(001)-oriented polar orthorhombic HfO2 (space group Pca2_1) between short-circuited titanium-terminated TiN(111) electrodes (8 cation planes thick, rock-salt TiN strained to fit the film, abrupt single-domain model, polarization counted from cubic fluorite, with 1/2 O added for each outermost cation at its top interface, polarized toward the top interface) was studied in LDA on r2SCAN+rVV10 geometries (remark: not checked against measurements; includes any change in the interface's reconstruction), where its energy change from the stoichiometric interface (relative to O2 at 0 K, uncorrected) equals -6.03 eV per O added.